First-principles data

Compound & Symmetry & Case & Method & Remark & Result \\
\hline
*C$_{2}$H$_{5}$ → *CH$_{3}$ + *CH$_{2}$ on the Si-terminated (110) facet of Mo$_{5}$Si$_{3}$ & - & - & harmonic transition-state theory on optB88-vdW//rev-vdW-DF2 & the same calculation in rev-vdW-DF2 missed its lab check on barriers & log10 of the forward rate constant in s⁻¹ at 200 °C -10.2; log10 of the forward rate constant in s⁻¹ at 300 °C -6.2; log10 of the forward rate constant in s⁻¹ at 400 °C -3.4; log10 of the reverse rate coefficient in s⁻¹ per surface site at 300 °C, for unit coverages of the reacting species -6.2 \\
polar orthorhombic (Pca21) ZrO2 & - & (111) film at +3% biaxial strain, uniform polarization reversal with oxygen crossing the cation planes, through Pbcm & DFT (LDA) & the same calculation in r2SCAN+rVV10 missed its lab check; real films switch at far lower fields & intrinsic coercive field from max. dE/dP along the path, forward switching 15.9 MV/cm; intrinsic coercive field for backward switching, from the steepest slope of the energy path 16.0 MV/cm \\
reaction Ru(EtCp)(dmpd)* + O* → Ru(cyclo[C(CH2CH2)CHCHCHCH])(dmpd)* + OH* on Ru(10-11) & - & dmpd: 2,4-dimethylpentadienyl & r2SCAN+rVV10//rev-vdW-DF2 & the same calculation in rev-vdW-DF2 missed its lab check & activation energy E$_{a}$ (reference: reactants adsorbed separately) 1.59 eV \\
bare Cu(111) & - & ordered monolayer of the phosphonic acid C18H39O3P (R-PO(OH)2 → RPO3* + H2, R = octadecyl), 4.55 molecules per nm², 1 per cell & optB88-vdW on rev-vdW-DF2 geometries & not checked against measurements & ΔE$_{rxn}$ per molecule (vs uncoated surface + gas, negative if favourable) -2.89 eV \\
α-cristobalite SiO2(101) with 4.9 F per nm² & - & etch step F2(g) → 2 F (near the surface, with no covalent bond to it), with none of the surface's bonds parted, where F isn't free, but shares its unpaired electron with O, 2.0 Å away (the first reaction of F2 near the Si-O back bond of (*O)SiF3; once the site has reacted with 2 HF), 1.63 nm² cell & HSE06-D3(BJ)//r2SCAN+rVV10 & r2SCAN+rVV10 missed its lab check on barriers; a spin crossing wasn't calculated; another bond may react more easily; its electronic state is in doubt & intrinsic barrier from the adsorbed state 1.24 eV; transition state energy with respect to the separated reactants 1.21 eV; activation energy of the reverse reaction 0.15 eV; max_(i<j) (E$_{j}$ − E$_{i}$) along the reaction path 1.24 eV \\
a-In–Ga–Zn–O with cation ratio In:Ga:Zn = 1:3:6 & - & O atom (bonded to 1 Ga and 3 Zn at 1.89 to 2.13 Å), quenched, defect-free, sample ID 2 & LAK on r2SCAN geometries & such values missed their lab check; a learned potential made the glass & C_Q(¹⁷O) 2.13 MHz \\
Cu$_{2}$O(100) surface bearing 5.6 bridging OH groups per nm², representing the native oxide of copper & - & inhibitor layer of acetic acid (bound by AcOH + OH* → C2H3O2* + H2O), A = 1.43 nm² per cell & rev-vdW-DF2//r2SCAN+rVV10 & r2SCAN+rVV10 missed its lab check on layers' densities and losses & reaction energy per newly adsorbed molecule as the surface density rises from 0 to 0.7 molecules/nm² -0.17 eV; reaction energy per newly adsorbed molecule as the surface density rises from 0.7 to 1.4 molecules/nm² -0.01 eV; reaction energy per newly adsorbed molecule as the surface density rises from 1.4 to 2.1 molecules/nm² -0.38 eV; reaction energy per newly adsorbed molecule as the surface density rises from 2.1 to 2.8 molecules/nm² -0.06 eV; reaction energy per newly adsorbed molecule as the surface density rises from 2.8 to 3.5 molecules/nm² -0.24 eV; reaction energy per newly adsorbed molecule as the surface density rises from 3.5 to 4.2 molecules/nm² -0.23 eV \\
Rh growth on Rh(211) by thermal ALD, half-cycle A: Rh(CH$_{2}$CHCH$_{2}$)$_{3}$, half-cycle B: H$_{2}$O & - & doses: 10 Pa for 2 s then 100 Pa for 10 s, with 5 s purges & a mean-field microkinetic model on RPBE//rev-vdW-DF2 (worse than guessing on published processes) & this model missed its lab check; every site acts as a step edge in the model; the precursor already loosens a ligand as it lands; the model has no sink for the precursor's carbon, so any that stays limits growth; no growth of Rh, with solid C favoured; that may be false, as this functional puts deposition too far uphill; not yet steady & net Rh GPC at 100 °C 0.00 atoms/nm² \\
the gas-phase dissociative ionization e⁻ + Mo(EtCp)2H2 → Mo(EtCp)2H + H⁺ + 2 e⁻ & - & - & PBE0-D3(BJ)//ωB97X-D3(BJ) & not checked against measurements & reaction threshold energy from thermochemistry at 0 K 16.33 eV \\
wurtzite AlN & P63mc & As on N's site, neutral, averaged over directions & r2SCAN + T-matrix and Boltzmann transport & this method missed its lab check & lattice thermal conductivity κ$_{L}$ (300 K, 1e17 defects/cm³) 343 W/mK; lattice thermal conductivity at 300 K for a defect concentration of 1 × 10¹⁸ cm⁻³ 330 W/mK; phononic thermal conductivity at 300 K with 1 × 10¹⁹ defects per cubic centimetre 266 W/mK; κ$_{L}$ at 300 K with 1 × 10²⁰ defects/cm³ 135 W/mK; κ$_{L}$ at 300 K with 1 × 10²¹ defects/cm³ 44.2 W/mK \\
(100) face of β-ZrF$_{4}$ & - & ligand transfer F* + CCl4 → Cl* + CFCl3, which hands Cl to a top Zr atom (originally bonded to 6 F), surface area of 1.54 nm² per cell & transition-state theory on r2SCAN+rVV10 & this method missed its lab check on barriers & common logarithm of the reaction frequency per free site in s⁻¹ at 150 °C, gas supplied at 1 Torr 1.3; common logarithm of the reaction frequency per free site in s⁻¹ at 250 °C, gas supplied at 1 Torr 1.3; common logarithm of the reaction frequency per free site in s⁻¹ at 350 °C, gas supplied at 1 Torr 1.4; base-10 logarithm of the forward rate constant in s⁻¹ at 150 °C, with the adsorbed state as the initial state 6.4; base-10 logarithm of the forward rate constant in s⁻¹ at 250 °C, with the adsorbed state as the initial state 7.6; base-10 logarithm of the forward rate constant in s⁻¹ at 350 °C, with the adsorbed state as the initial state 8.4 \\
AlHCl adsorbed on Al-terminated γ-TiAl(110) & - & - & rev-vdW-DF2 & some starts fell apart, so it may be short-lived & Bader charge on the adsorbate (net) -0.79 e; adsorption-induced work function shift Δφ for a surface area of 1.37 nm² per adsorbate 0.41 eV; highest harmonic vibrational frequency of the adsorbate 1320 cm^-1 \\
structurally rearranged fluorine-bearing amorphous HfO$_{2}$ with 2.5 oxygen atoms per square nanometer each replaced by 2 F & - & surface area of 1.20 nm² per cell & rev-vdW-DF2//r2SCAN+rVV10 & a rebuilt layer, which a real surface needn't reach; one patch of a glass that a learned potential made; the slab may be too thin & ΔV$_{vac}$ relative to the unmodified surface, referenced to the bulk-like potential in the slab interior 0.40 eV \\
gas-phase dissociative ionization e⁻ + ZnCl(OiPr) → ZnCl⁺ + OiPr + 2 e⁻ & - & - & r2SCAN-D4//ωB97X-D3(BJ) & not checked against measurements & reaction threshold energy from thermochemistry at 0 K 12.57 eV \\
tetragonal-phase (P4mm) BaTiO$_{3}$(001) with RuO$_{2}$-terminated SrRuO$_{3}$(001) top and bottom contacts shorted together & - & 17 cation planes thick, ending in BaO, cubic perovskite SrRuO3 strained to fit the film, abrupt single-domain model, with Sr in place of all the outermost cations at its top interface, polarized away from the top interface, planes counted from the interface that the polarization points away from & r2SCAN+rVV10 & not checked against measurements & layer-resolved out-of-plane cation–anion polar shift (cation layer 13) 0.06 Å; layer-resolved out-of-plane cation–anion polar shift (cation layer 14) 0.08 Å; layer-resolved out-of-plane cation–anion polar shift (cation layer 15) 0.06 Å; layer-resolved out-of-plane cation–anion polar shift (cation layer 16) 0.07 Å; layer-resolved out-of-plane cation–anion polar shift (cation layer 17) 0.10 Å \\
the gas-phase dissociative electron attachment e⁻ + GeMe2(OMe)2 → GeMe2(OMe)⁻ + OCH3 & - & - & B2GP-PLYP-D3(BJ)//ωB97X-D3(BJ) & not checked against measurements & reaction threshold energy from thermochemistry at 0 K 2.61 eV \\
MoF$_{3}$/Mo(111) adsorption system & - & - & r2SCAN+rVV10//rev-vdW-DF2 & the same calculation in rev-vdW-DF2 missed its lab check & chemisorption or physisorption energy (negative if bound) -6.30 eV; formation energy, ΔE$_{form}$, using solid Mo, HF gas and H$_{2}$ gas as references -5.16 eV \\
dissociative electron capture by RhO(OH)$_{2}$ in the gas phase giving RhO(OH) + OH⁻ & - & - & B2GP-PLYP-D3(BJ)//ωB97X-D3(BJ) & not checked against measurements & reaction threshold energy from thermochemistry at 0 K 1.39 eV \\
interstitial fluorine impurity just beneath the (111) face of aluminum & - & F areal density 2.0 nm⁻², energetically preferred site in the top 2.15 Å of the solid & rev-vdW-DF2 & this method missed its lab check on pure metals; reference state: has an imaginary mode, so a lower structure may lie near & relative energy vs. surface F 1.43 eV \\
amorphous Ga2O3 & - & Ga atom (bonded to 4 O; 3.60 Å from the defect) at an O vacancy holding one H (charge -1; as H on metal; the missing O was bonded to 3 Ga; nearest metals Ga at 1.7 Å, Ga at 1.9 Å, Ga at 2.2 Å, Ga at 2.7 Å and Ga at 3.2 Å) & HSE06 on r2SCAN geometries & such values missed their lab check; a learned potential made the glass; metals trap two of the electrons, and in HSE06 such forms are almost never as stable as charge +1 & ⁷¹Ga quadrupole coupling constant (C_Q) 4.2 MHz \\
amorphous Si$_{3}$N$_{4}$ with 4.3×10¹⁴ cm⁻² NH$_{2}$ and 4.3×10¹⁴ cm⁻² NH & - & reaction [CHO2]* + Hf(NMe2)4 → NMe2* + [CHO2]Hf(NMe2)3 (Hf(NMe2)4 = tetrakis(dimethylamido)hafnium) at a full inhibitor layer of HCOOH (bound by HCOOH + NH2* → CHO2* + NH3; 4.3 per nm²), less one molecule per cell,, A = 1.16 nm² per cell & rev-vdW-DF2//r2SCAN+rVV10 & not checked against measurements; its edge-sharing tetrahedra may be unusually reactive; one patch of a glass that a learned potential made; the slab has a lower form & final-state energy with products adsorbed, relative to reactants at infinite separation -1.39 eV; ΔE$_{rxn}$ (separated reactants → separated products) -0.76 eV \\
(2×1)-reconstructed Si$_{0.5}$Ge$_{0.5}$(100) with each dimer atom capped by one Cl & - & reaction SiH3Me → SiH2Me* + H* (SiH3Me = methylsilane), A = 1.22 nm² per cell & optB88-vdW//r2SCAN+rVV10 & not checked against measurements; one random arrangement of the alloy & final-state energy with products adsorbed, relative to reactants at infinite separation 0.31 eV \\
single gas-phase pair of neutral Cl and Re atoms & - & lowest-lying state found, measured from the free-atom dissociation limit & scalar-relativistic PBE0 & not checked against measurements & interaction energy at a separation of 0.3 Å 7426.2 eV; interaction energy at a separation of 0.35 Å 4967.4 eV; interaction energy at a separation of 0.4 Å 3434.8 eV; interaction energy at a separation of 0.45 Å 2418.8 eV; interaction energy at a separation of 0.5 Å 1736.4 eV; interaction energy at a separation of 0.6 Å 957.0 eV \\
w-Al$_{0.75}$Sc$_{0.25}$N:Y with Y at 16.7% of cation sites & - & (0001) film, -1% biaxial strain, Al$_{28}$Sc$_{12}$Y$_{8}$N$_{48}$ SQS cell, homogeneous polarization switching via the h-BN-like structure & DFT-r2SCAN & the same calculation in r2SCAN+rVV10 missed its lab check; real films switch at far lower fields & intrinsic coercive field from max. dE/dP along the path, forward switching 25.9 MV/cm; intrinsic coercive field for backward switching, from the steepest slope of the energy path 27.1 MV/cm \\